Formula  Symmetry  Functional  V/N [Å³/atom]
Mg3Zr4  I4/mmm, No. 139  PET-MAD-S 1.6 (machine-learned potential)  23.2